Task: estimate the transition-state theory on optB88-vdW//r2SCAN+rVV10 result for the reaction HfCp2Me2 → C12H15Hf* + H* (by C-H scission; HfCp2Me2 = bis(cyclopentadienyl)dimethylhafnium) at a full inhibitor layer of trimethoxy(propyl)silane (bound by Si(nPr)(OMe)3 → SiC6H15O3* + ½ H2; 1.9 per nm²), less one molecule per cell, on Ru(0001) (clean surface) (in-plane cell area 1.57 nm², pressure of the gas 10 Pa) (remark: not checked against measurements; assumes that the H is carried off; with estimated vibrations).
Answer: log10 of the net rate per site in s⁻¹, ignoring competing reactions (150 °C) 4.1, log10 of the net rate per site in s⁻¹, ignoring competing reactions (250 °C) 4.1 and log10 of the net rate per site in s⁻¹, ignoring competing reactions (350 °C) 4.1

Q: What does transition-state theory on optB88-vdW//r2SCAN+rVV10 give for the reaction [C6H5O]* + MoO2Cl2 → Cl* + [C6H5O]MoO2Cl at a full inhibitor layer of phenol (bound by phenol + OH* → C6H5O* + H2O; 4.1 per nm²) on amorphous SiO2 with 4.1 OH per nm² (1.45 nm² cell, gas at 10 Pa) (remark: not checked against measurements; one patch of a glass that a learned potential made; the slab has a lower form; with estimated vibrations)?
A: The log10 of the net rate per site in s⁻¹, ignoring competing reactions (250 °C) is -16.5, the log10 of the net rate per site in s⁻¹, ignoring competing reactions (400 °C) is -12.9 and the log10 of the net rate per site in s⁻¹, ignoring competing reactions (550 °C) is -10.6.